Relaxed structures from a DFT study of Si on Ga's site near the interface of amorphous Al2O3 on amorphous InGa3Zn2O8

They can include metastable forms and reference structures, such as a clean host or a free molecule. Learned potentials proposed many of the starting structures, and made any amorphous part.

A periodic cell (Al52Ga29In10O158SiZn20, charge +1), relaxed in r2SCAN:
270
Lattice="11 0 0 0 11 0 0 0 25.3497" pbc="T T T"
Ga 8.366 3.907 0.233
O 7.866 9.379 0.226
O 0.288 9.906 0.292
In 2.525 3.893 0.431
Zn 7.55 0.338 0.716
Zn 3.622 0.663 0.688
O 5.614 7.185 0.742
Ga 9.581 9.091 0.929
Ga 5.543 5.234 0.976
Ga 3.431 7.328 1.026
O 5.791 3.197 1.216
O 3.682 5.458 1.175
O 8.93 5.466 1.167
In 10.965 6.189 1.248
O 1.507 7.719 1.21
O 8.965 2.823 1.627
O 2.986 2.28 1.681
Zn 10.911 2.879 1.689
O 0.354 0.998 1.766
O 3.276 10.112 1.762
Zn 1.43 9.678 1.919
O 8.959 10.552 2.141
O 6.244 0.355 2.177
O 0.753 4.474 2.337
O 9.838 7.792 2.328
Ga 5.993 2.094 2.631
O 5.974 5.499 2.831
Zn 8.273 6.392 2.774
O 3.907 7.809 2.808
Ga 10.27 0.38 3.138
O 7.231 7.98 3.152
Zn 8.644 3.656 3.292
Ga 5.591 7.272 3.378
Ga 2.77 1.998 3.458
Ga 3.815 9.867 3.489
In 7.243 10.003 3.454
O 0.332 9.817 3.603
O 4.597 2.536 3.876
Zn 4.711 4.574 3.912
O 0.905 6.725 3.91
O 7.218 2.442 3.978
Ga 10.65 8.064 3.978
Ga 1.217 4.821 4.092
O 2.804 0.341 4.167
O 9.944 1.823 4.282
O 8.682 5.223 4.322
Zn 2.754 7.14 4.347
O 5.386 9.775 4.427
O 1.697 2.946 4.573
O 3.057 5.21 4.706
O 8.555 10.662 4.96
O 2.921 8.913 5.073
Zn 1.535 10.31 5.135
Ga 8.253 1.503 5.238
O 5.12 7.215 5.209
Ga 5.438 2.45 5.572
O 5.84 4.265 5.651
O 9.948 7.972 5.652
Zn 10.676 2.867 5.806
O 0.459 4.678 5.842
Ga 4.597 8.851 6.011
O 6.604 1.177 6.196
In 7.755 4.972 6.216
O 8.721 2.858 6.514
In 2.378 3.849 6.539
Zn 4.737 5.846 6.451
Zn 10.643 6.28 6.611
O 3.987 2.43 6.743
In 9.004 9.524 6.684
O 0.429 10.277 6.672
O 4.505 10.434 7.045
O 6.985 9.103 7.248
O 0.887 2.363 7.379
Ga 6.294 10.798 7.441
O 9.077 5.745 7.539
O 1.206 7.067 7.461
Zn 1.53 0.524 7.673
O 6.232 5.991 7.72
O 3.542 5.094 7.779
O 4.131 8.024 7.843
Ga 0.712 8.746 7.77
O 8.658 0.213 8.06
Ga 4.389 1.89 8.445
In 7.933 2.207 8.463
O 9.982 8.923 8.575
Zn 2.744 6.708 8.674
Ga 3.796 9.763 8.705
O 6.049 1.142 8.767
In 6.09 7.794 8.845
O 1.937 9.567 8.82
O 3.069 0.742 8.904
Ga 5.379 4.815 8.991
Ga 0.232 2.641 9.104
O 7.047 3.963 9.165
Zn 8.705 5.082 9.319
O 9.554 3.166 9.546
O 0.088 0.829 9.735
O 4.412 3.275 9.666
O 1.427 3.895 9.714
O 5.402 9.672 9.696
Ga 9.474 10.82 9.73
Ga 9.415 7.849 9.988
O 4.834 6.251 10.072
O 7.657 7.34 10.167
Zn 1.752 0.008 10.308
O 10.057 6.192 10.285
O 1.929 6.92 10.539
Zn 6.25 0.202 10.613
O 8.159 0.918 10.596
Ga 2.894 3.284 10.668
O 9.701 9.422 11.067
In 0.68 5.327 11.194
O 2.824 9.788 11.281
O 2.357 1.705 11.461
In 9.104 2.538 11.636
Ga 4.275 6.102 11.817
Zn 7.473 6.327 11.845
Ga 2.069 8.241 11.819
O 3.061 4.621 11.953
O 5.264 0.913 12.14
O 0.036 3.41 12.144
O 8.412 4.596 12.062
Zn 3.548 0.155 12.435
Ga 0.961 1.603 12.728
O 5.826 5.945 12.769
O 3.454 7.475 12.81
Ga 9.801 9.13 12.893
O 10.181 1.085 12.983
O 0.525 8.303 13.024
O 8.201 8 13.104
O 0.55 5.675 13.319
Ga 6.022 1.978 13.397
O 1.855 0.096 13.47
O 7.797 2.414 13.453
Zn 3.347 3.692 13.641
O 5.261 3.6 13.735
Al 8.255 4.146 13.73
Al 0.292 4.066 13.924
O 1.571 2.788 14.02
O 6.864 10.114 13.993
Si 7.155 8.558 14.248
Al 0.615 7.072 14.357
Al 5.755 5.222 14.495
O 9.778 9.976 14.544
O 9.705 3.832 14.623
Al 3.77 7.542 14.579
O 7.594 5.497 14.665
Ga 9.665 0.873 14.775
O 5.785 7.779 14.776
O 4.119 5.784 14.886
O 3.413 9.33 15.02
Al 2.071 10.541 15.09
O 5.576 1.404 15.158
O 2.092 6.948 15.26
Al 6.584 0.004 15.479
O 10.221 7.33 15.457
O 3.278 3.504 15.672
O 7.971 8.321 15.733
O 0.916 4.356 15.795
Al 1.635 2.573 15.889
Al 2.63 5.264 15.854
Al 8.565 6.527 15.873
O 8.22 0.495 15.972
O 2.443 0.988 16.031
O 10.739 1.901 15.994
Al 4.865 2.799 16.116
Al 10.133 9.042 16.059
O 0.817 9.715 16.052
O 5.93 4.195 16.225
Al 9.914 3.577 16.435
O 5.788 9.842 16.494
Al 4.126 9.444 16.636
Al 6.29 8.07 16.789
O 9.135 5.178 16.883
O 8.198 2.941 16.983
O 7.055 6.441 17.1
O 4.376 7.756 17.098
Al 7.353 4.534 17.237
Al 8.121 1.315 17.559
O 2.723 5.413 17.604
O 4.493 2.042 17.651
O 3.061 10.252 17.656
O 1.726 2.625 17.796
Al 1.344 9.692 17.774
Al 2.888 1.097 17.913
O 10.266 9.153 17.996
O 10.486 3.497 18.202
Al 3.087 7.059 18.164
O 1.58 8.015 18.203
O 6.676 0.637 18.287
Al 1.389 4.397 18.377
O 6.958 8.561 18.396
O 9.517 0.865 18.527
Al 0.096 1.84 18.536
O 1.049 0.248 18.576
O 0.276 5.755 18.553
Al 9.596 5.08 18.913
Al 7.436 6.883 18.907
Al 10.935 7.445 18.926
O 7.633 4.835 19.012
O 9.178 6.918 19.038
Al 5.304 1.616 19.202
Al 6.514 10.081 19.335
Al 9.585 10.267 19.331
O 3.576 0.987 19.648
O 4.884 9.378 19.688
O 3.611 6.842 19.804
O 6.117 6.492 20.05
O 6.131 2.956 20.121
O 2.029 4.289 20.09
O 0.632 1.927 20.249
O 8.089 10.057 20.198
Al 1.123 0.177 20.482
Al 6.306 4.748 20.494
O 5.881 0.507 20.599
O 9.909 4.75 20.648
O 0.353 7.536 20.642
O 2.261 9.786 20.578
Al 5.064 7.861 20.678
O 10.584 10.323 20.748
Al 3.941 10.526 20.673
Al 3.084 5.539 20.851
Al 1.43 3.069 21.262
O 4.511 4.631 21.384
Al 6.705 1.862 21.489
Al 0.164 5.873 21.526
Al 1.873 8.189 21.544
O 6.394 8.575 21.668
O 1.919 6.277 21.943
O 3.719 8.221 21.91
Al 7.734 9.592 21.889
O 8.386 2.369 21.982
O 7.318 4.915 22.019
Al 9.012 4.255 22.144
O 1.133 0.419 22.274
O 2.803 2.477 22.26
O 0.495 3.999 22.397
O 4.052 10.971 22.476
Al 10.75 10.193 22.592
Al 4.252 3.425 22.666
O 9.889 6.075 22.742
O 9.224 9.077 22.712
O 5.742 2.49 22.845
O 7.226 0.115 22.853
O 0.941 8.848 23.04
Al 2.605 0.845 23.053
Al 6.676 5.773 23.448
O 5.1 6.396 23.439
Al 8.557 1.371 23.469
Al 4.304 7.914 23.516
Al 5.497 10.812 23.539
Al 9.334 7.494 23.552
O 10.062 0.489 23.874
O 9.34 3.816 23.956
Al 0.105 3.982 24.084
O 7.674 7.115 24.061
O 5.463 9.156 24.174
O 4.119 3.503 24.428
O 2.179 0.562 24.704
O 2.968 8.015 24.663
Al 5.779 2.622 24.772
O 6.696 4.578 24.829
Al 1.142 8.395 24.792
O 5.195 0.884 24.906
O 7.608 1.931 24.871
O 0.984 5.18 25.011
O 10.353 7.714 24.991
O 0.573 2.606 25.092
Al 6.658 8.194 25.082
Al 0.468 0.759 25.241

A periodic cell (Al52Ga29In10O158SiZn20, net moment 1 μB), relaxed in r2SCAN:
270
Lattice="11 0 0 0 11 0 0 0 25.3497" pbc="T T T"
Ga 8.365 3.913 0.226
O 7.864 9.379 0.212
O 0.285 9.906 0.275
In 2.511 3.898 0.441
Zn 7.569 0.339 0.716
Zn 3.606 0.667 0.684
O 5.594 7.19 0.706
Ga 9.583 9.091 0.918
Ga 5.535 5.231 0.969
Ga 3.443 7.344 1.004
O 8.949 5.473 1.14
O 5.779 3.193 1.204
O 3.677 5.468 1.156
O 1.517 7.729 1.191
In 10.986 6.191 1.25
O 8.98 2.824 1.599
O 2.986 2.277 1.675
Zn 10.924 2.864 1.698
O 3.294 10.085 1.722
O 0.358 0.981 1.764
Zn 1.436 9.708 1.903
O 8.981 10.556 2.12
O 6.263 0.353 2.173
O 0.796 4.458 2.316
O 9.86 7.799 2.317
Ga 6.022 2.096 2.622
O 5.989 5.505 2.808
Zn 8.296 6.393 2.759
O 3.927 7.805 2.794
O 7.248 7.988 3.092
Ga 10.276 0.376 3.163
Zn 8.706 3.653 3.283
Ga 5.617 7.279 3.366
Ga 3.848 9.844 3.449
Ga 2.805 1.998 3.459
In 7.281 10.007 3.455
O 0.374 9.829 3.603
O 4.628 2.533 3.868
O 7.266 2.459 3.937
Zn 4.757 4.571 3.921
O 0.931 6.711 3.863
Ga 10.696 8.071 3.955
O 2.86 0.325 4.131
Ga 1.257 4.801 4.079
O 9.988 1.876 4.259
O 8.716 5.234 4.296
Zn 2.772 7.131 4.326
O 5.418 9.739 4.39
O 1.742 2.943 4.58
O 3.094 5.214 4.708
O 8.663 10.685 4.903
O 2.961 8.893 5.062
Zn 1.601 10.313 5.132
Ga 8.288 1.521 5.206
O 5.175 7.196 5.199
Ga 5.451 2.432 5.576
O 5.869 4.244 5.639
O 10.031 8.015 5.641
Zn 10.697 2.901 5.848
O 0.507 4.702 5.824
Ga 4.644 8.833 5.98
O 6.623 1.119 6.093
In 7.796 4.961 6.198
O 8.741 2.862 6.492
Zn 4.791 5.833 6.453
In 2.425 3.881 6.557
Zn 10.706 6.323 6.568
In 9.101 9.571 6.68
O 0.567 10.314 6.715
O 4.008 2.422 6.754
O 4.548 10.391 7.026
O 7.071 9.123 7.178
O 0.941 2.464 7.432
Ga 6.335 10.798 7.398
O 9.147 5.765 7.472
O 1.258 7.092 7.462
Zn 1.568 0.632 7.68
O 6.297 5.962 7.69
O 3.626 5.104 7.831
Ga 0.807 8.788 7.812
O 4.238 7.981 7.856
O 8.762 0.235 8.043
Ga 4.426 1.883 8.457
In 8.038 2.211 8.482
Zn 2.793 6.745 8.606
O 10.082 8.968 8.587
O 6.109 1.149 8.705
Ga 3.876 9.725 8.709
In 6.25 7.799 8.76
O 3.129 0.681 8.88
Ga 5.487 4.769 8.99
O 2.048 9.407 8.975
O 7.171 3.974 9.14
Ga 0.363 2.691 9.212
Zn 8.853 5.133 9.252
O 9.662 3.222 9.535
O 5.522 9.658 9.646
O 0.215 0.827 9.702
O 4.508 3.245 9.69
Ga 9.566 10.849 9.738
O 1.624 3.903 9.823
O 7.842 7.228 9.988
Ga 9.544 7.877 10.009
O 10.298 6.248 10.21
O 5.294 6.119 10.272
Zn 1.873 10.994 10.323
O 8.217 0.976 10.546
Zn 6.323 0.213 10.56
O 2.416 6.889 10.692
Ga 3.079 3.292 10.832
O 9.695 9.441 11.087
In 0.832 5.354 11.19
O 3.014 9.818 11.324
O 2.432 1.7 11.515
Zn 7.207 6.117 11.489
In 9.118 2.605 11.636
Ga 4.151 6.443 11.69
Ga 2.15 8.37 11.932
O 3.423 4.663 12.05
O 5.34 0.995 12.07
O 10.958 3.529 12.052
O 8.119 4.528 12.089
Zn 3.654 0.205 12.508
O 5.946 7.298 12.472
O 10.248 1.054 12.831
Ga 1.033 1.501 12.775
Ga 9.753 9.129 12.927
O 0.552 8.305 12.959
O 3.361 7.483 13.062
O 8.302 7.967 13.228
O 0.725 5.62 13.285
Ga 6.158 1.956 13.36
O 1.94 0.013 13.495
O 8.004 2.17 13.582
Si 6.715 8.234 13.582
O 5.962 3.753 13.655
Al 0.154 4.044 13.804
Al 7.847 4.131 13.795
Zn 4.085 4.201 13.758
O 6.514 9.849 13.789
O 1.36 2.76 14.027
Al 0.724 7.05 14.246
O 9.755 10.047 14.514
Ga 9.461 0.965 14.589
O 9.549 4.033 14.568
O 7.527 5.602 14.798
Al 3.667 7.527 14.871
O 4.244 5.781 15.018
O 5.992 7.654 15.023
O 5.504 1.364 15.056
O 3.433 9.336 15.104
Al 2.053 10.489 15.145
O 2.063 6.814 15.324
O 10.363 7.287 15.292
Al 6.462 10.843 15.253
O 3.325 3.471 15.491
Al 5.92 5.808 15.62
Al 8.811 6.514 15.714
O 8.035 0.418 15.847
Al 1.501 2.514 15.805
O 10.572 1.917 15.889
O 0.844 4.294 15.869
Al 2.533 5.136 15.865
O 2.354 0.973 16.035
Al 10.043 8.991 15.992
Al 4.829 2.717 16.139
O 0.766 9.645 16.057
O 8.384 8.228 16.186
Al 9.876 3.595 16.367
O 5.868 4.141 16.466
O 5.81 9.806 16.499
Al 6.714 8.253 16.758
Al 4.145 9.384 16.752
O 8.173 2.883 16.946
O 9.055 5.203 16.92
O 4.111 7.652 16.942
O 6.733 6.41 17.171
Al 8.042 1.215 17.447
Al 7.392 4.428 17.354
O 4.415 1.964 17.64
O 2.671 5.303 17.604
O 2.993 10.224 17.656
O 1.645 2.59 17.756
Al 1.251 9.639 17.793
Al 2.785 1.056 17.91
Al 2.968 6.978 18.129
O 10.314 9.134 18.112
O 10.42 3.493 18.188
O 1.52 7.969 18.24
O 6.631 0.621 18.325
Al 1.288 4.349 18.349
O 9.462 0.819 18.438
Al 0.019 1.823 18.515
O 6.947 8.56 18.49
O 1.008 0.242 18.571
O 0.225 5.754 18.575
Al 9.567 5.082 18.948
Al 7.351 6.847 18.942
Al 10.861 7.455 18.959
O 7.609 4.806 19.072
O 9.1 6.888 19.084
Al 5.243 1.577 19.2
Al 9.563 10.27 19.337
Al 6.476 10.078 19.418
O 4.806 9.372 19.624
O 3.5 0.973 19.659
O 3.577 6.803 19.755
O 6.074 2.923 20.122
O 1.979 4.262 20.068
O 6.064 6.457 20.1
O 0.565 1.925 20.233
O 8.075 10.127 20.229
Al 1.089 0.181 20.472
Al 6.239 4.712 20.529
O 5.804 0.477 20.617
Al 5.004 7.853 20.626
O 2.202 9.768 20.577
O 9.888 4.719 20.669
O 0.287 7.518 20.678
Al 3.882 10.501 20.665
Al 3.043 5.511 20.814
O 10.548 10.347 20.765
Al 1.397 3.048 21.248
O 4.465 4.606 21.376
Al 6.668 1.826 21.486
Al 0.142 5.845 21.542
Al 1.826 8.176 21.533
O 6.352 8.642 21.561
O 1.903 6.267 21.92
O 3.689 8.215 21.873
Al 7.718 9.602 21.891
O 8.349 2.36 21.965
O 7.283 4.89 22.029
Al 8.97 4.226 22.142
O 1.107 0.432 22.266
O 2.777 2.465 22.25
O 0.503 3.997 22.399
O 4.009 10.946 22.475
Al 10.727 10.201 22.591
Al 4.218 3.411 22.666
O 9.2 9.072 22.715
O 7.198 0.126 22.843
O 5.711 2.477 22.84
O 9.867 6.048 22.764
Al 2.579 0.84 23.049
O 0.92 8.853 23.034
Al 6.658 5.772 23.446
O 5.086 6.397 23.393
Al 8.541 1.389 23.467
Al 4.289 7.913 23.48
Al 5.468 10.814 23.522
Al 9.326 7.487 23.55
O 10.038 0.493 23.872
O 9.326 3.767 23.937
O 7.654 7.125 24.035
Al 0.093 3.974 24.079
O 5.465 9.148 24.127
O 4.102 3.501 24.426
O 2.963 8.019 24.633
O 2.161 0.559 24.7
Al 5.758 2.608 24.77
O 6.692 4.589 24.828
Al 1.137 8.4 24.783
O 5.169 0.876 24.894
O 7.582 1.929 24.866
O 0.971 5.178 24.999
O 10.349 7.713 24.983
O 0.565 2.603 25.088
Al 6.65 8.204 25.068
Al 0.454 0.759 25.241

A periodic cell (Al52Ga29In10O158SiZn20, net moment 1 μB), relaxed in r2SCAN:
270
Lattice="11 0 0 0 11 0 0 0 25.3497" pbc="T T T"
Ga 8.359 3.916 0.223
O 7.86 9.38 0.21
O 0.28 9.906 0.273
In 2.505 3.9 0.439
Zn 7.563 0.34 0.717
Zn 3.599 0.67 0.684
O 5.588 7.189 0.694
Ga 9.579 9.094 0.919
Ga 5.53 5.232 0.966
Ga 3.442 7.345 0.999
O 8.944 5.477 1.135
O 5.774 3.194 1.201
O 3.673 5.47 1.151
O 1.515 7.73 1.188
In 10.982 6.193 1.25
O 8.972 2.829 1.599
O 2.98 2.28 1.673
Zn 10.916 2.865 1.693
O 3.289 10.085 1.718
O 0.349 0.983 1.762
Zn 1.431 9.706 1.901
O 8.974 10.559 2.12
O 6.256 0.354 2.173
O 0.789 4.458 2.31
O 9.855 7.803 2.317
Ga 6.017 2.099 2.62
O 5.989 5.51 2.802
Zn 8.29 6.398 2.753
O 3.927 7.807 2.786
O 7.244 7.994 3.085
Ga 10.27 0.38 3.163
Zn 8.697 3.661 3.282
Ga 5.615 7.282 3.366
Ga 3.845 9.846 3.444
Ga 2.803 2.004 3.457
In 7.275 10.012 3.458
O 0.366 9.832 3.599
O 4.625 2.54 3.865
O 7.263 2.461 3.933
Zn 4.756 4.578 3.917
O 0.924 6.715 3.854
Ga 10.689 8.073 3.958
O 2.86 0.33 4.124
Ga 1.249 4.804 4.071
O 9.983 1.879 4.261
O 8.713 5.243 4.293
Zn 2.769 7.13 4.314
O 5.413 9.736 4.39
O 1.733 2.944 4.577
O 3.084 5.214 4.685
O 8.658 10.688 4.906
O 2.951 8.894 5.049
Zn 1.598 10.321 5.122
Ga 8.284 1.527 5.206
O 5.169 7.195 5.193
Ga 5.451 2.441 5.571
O 5.873 4.252 5.631
O 10.037 8.021 5.649
O 0.497 4.708 5.816
Zn 10.689 2.907 5.851
Ga 4.627 8.831 5.98
O 6.62 1.125 6.089
In 7.8 4.981 6.197
O 8.731 2.874 6.493
In 2.42 3.887 6.542
Zn 4.798 5.834 6.454
Zn 10.714 6.327 6.582
O 4.006 2.428 6.745
In 9.094 9.578 6.685
O 0.577 10.323 6.711
O 4.536 10.411 7.01
O 7.071 9.134 7.205
O 0.937 2.471 7.432
Ga 6.321 10.805 7.391
O 9.153 5.769 7.488
O 1.262 7.085 7.493
Zn 1.581 0.643 7.667
O 6.312 5.965 7.688
O 3.61 5.105 7.798
O 4.226 8.003 7.819
Ga 0.822 8.791 7.798
O 8.783 0.255 8.048
Ga 4.426 1.907 8.453
In 8.032 2.225 8.483
Zn 2.824 6.738 8.627
O 10.093 8.969 8.568
O 6.107 1.162 8.697
Ga 3.869 9.745 8.69
In 6.212 7.798 8.788
O 3.129 0.707 8.881
Ga 5.495 4.8 9.009
O 2.049 9.433 8.964
Ga 0.363 2.699 9.212
O 7.165 3.984 9.187
Zn 8.828 5.133 9.262
O 9.659 3.227 9.538
O 5.498 9.675 9.644
O 0.214 0.845 9.727
O 4.509 3.27 9.686
Ga 9.567 10.872 9.744
O 1.62 3.916 9.826
O 7.824 7.266 10.018
Ga 9.54 7.89 9.97
O 5.106 6.245 10.119
Zn 1.873 0.004 10.32
O 10.232 6.245 10.271
Zn 6.313 0.224 10.55
O 8.208 0.985 10.553
O 2.352 6.896 10.707
Ga 3.081 3.312 10.829
O 9.701 9.445 11.073
In 0.817 5.366 11.187
O 2.992 9.821 11.331
O 2.444 1.72 11.522
In 9.122 2.606 11.637
Zn 7.513 6.28 11.679
Ga 4.172 6.463 11.682
Ga 2.137 8.367 11.936
O 10.971 3.514 12.05
O 3.46 4.68 12.043
O 5.338 0.989 12.074
O 8.174 4.546 12.138
Zn 3.643 0.212 12.503
O 5.95 7.265 12.455
O 10.249 1.052 12.836
Ga 1.033 1.518 12.768
Ga 9.757 9.123 12.907
O 0.543 8.301 12.974
O 3.374 7.494 13.056
O 8.278 7.928 13.161
O 0.701 5.616 13.289
Ga 6.157 1.95 13.359
O 1.932 0.025 13.494
O 8.003 2.162 13.583
Si 6.691 8.223 13.576
O 5.972 3.746 13.667
Al 0.142 4.036 13.798
Al 7.853 4.11 13.82
Zn 4.094 4.204 13.755
O 6.526 9.835 13.784
O 1.351 2.764 14.039
Al 0.709 7.041 14.255
O 9.725 10.025 14.498
Ga 9.463 0.955 14.589
O 9.553 4.012 14.588
O 7.532 5.598 14.803
Al 3.66 7.522 14.866
O 4.243 5.777 15.021
O 5.983 7.645 15.012
O 5.506 1.353 15.056
O 3.421 9.331 15.102
Al 2.044 10.49 15.139
O 2.059 6.802 15.318
O 10.349 7.277 15.304
Al 6.464 10.835 15.251
O 3.329 3.466 15.487
Al 5.918 5.796 15.622
Al 8.8 6.504 15.744
O 8.037 0.405 15.849
Al 1.498 2.506 15.813
O 10.573 1.899 15.898
O 0.847 4.285 15.902
Al 2.536 5.127 15.868
O 2.355 0.968 16.035
Al 10.03 8.988 15.988
O 0.75 9.649 16.049
Al 4.827 2.707 16.137
O 8.367 8.227 16.174
Al 9.879 3.578 16.379
O 5.868 4.132 16.469
O 5.802 9.798 16.489
Al 4.136 9.381 16.747
Al 6.701 8.248 16.76
O 9.049 5.186 16.933
O 4.111 7.649 16.939
O 8.169 2.868 16.95
O 6.734 6.407 17.166
Al 7.387 4.409 17.363
Al 8.039 1.2 17.451
O 4.413 1.956 17.639
O 2.677 5.3 17.606
O 2.984 10.216 17.655
O 1.644 2.578 17.762
Al 1.241 9.635 17.786
Al 2.782 1.048 17.912
Al 2.966 6.976 18.128
O 10.306 9.127 18.105
O 10.416 3.482 18.195
O 1.514 7.964 18.229
O 6.625 0.608 18.324
Al 1.284 4.344 18.336
O 9.458 0.81 18.441
Al 0.016 1.813 18.519
O 6.942 8.553 18.489
O 1.001 0.232 18.572
O 0.219 5.747 18.566
Al 9.564 5.075 18.949
Al 7.346 6.841 18.944
Al 10.858 7.448 18.954
O 7.601 4.8 19.075
O 9.095 6.882 19.078
Al 5.24 1.567 19.2
Al 9.56 10.262 19.338
Al 6.471 10.068 19.425
O 4.798 9.366 19.621
O 3.497 0.964 19.658
O 3.569 6.803 19.755
O 6.07 2.916 20.12
O 1.97 4.26 20.062
O 6.056 6.451 20.097
O 0.561 1.916 20.236
O 8.073 10.122 20.229
Al 1.084 0.173 20.473
Al 6.231 4.705 20.53
O 5.801 0.469 20.618
Al 4.997 7.848 20.624
O 2.197 9.761 20.575
O 9.883 4.716 20.669
O 0.285 7.51 20.672
Al 3.876 10.492 20.666
Al 3.036 5.506 20.809
O 10.544 10.338 20.765
Al 1.391 3.046 21.244
O 4.458 4.599 21.37
Al 6.664 1.82 21.486
Al 0.139 5.84 21.543
Al 1.822 8.171 21.532
O 6.35 8.64 21.549
O 1.901 6.264 21.919
O 3.685 8.217 21.871
Al 7.714 9.6 21.891
O 8.345 2.357 21.963
O 7.277 4.887 22.027
Al 8.963 4.223 22.14
O 2.771 2.461 22.247
O 1.103 0.424 22.267
O 0.5 3.996 22.397
O 4.004 10.945 22.474
Al 10.722 10.196 22.592
Al 4.212 3.407 22.663
O 9.194 9.07 22.716
O 7.193 0.125 22.84
O 5.706 2.473 22.837
O 9.863 6.047 22.763
Al 2.574 0.838 23.048
O 0.913 8.847 23.032
Al 6.653 5.772 23.443
O 5.081 6.396 23.379
Al 8.537 1.388 23.466
Al 4.285 7.912 23.477
Al 5.462 10.815 23.521
Al 9.323 7.484 23.551
O 10.033 0.492 23.87
O 9.321 3.766 23.935
O 7.649 7.125 24.03
Al 0.088 3.976 24.076
O 5.464 9.147 24.119
O 4.096 3.5 24.422
O 2.959 8.019 24.63
O 2.156 0.56 24.699
Al 5.752 2.608 24.769
O 6.687 4.589 24.824
Al 1.133 8.399 24.782
O 5.163 0.876 24.893
O 7.577 1.928 24.864
O 0.966 5.179 24.996
O 10.344 7.714 24.984
O 0.559 2.603 25.085
Al 6.647 8.206 25.064
Al 0.448 0.76 25.239
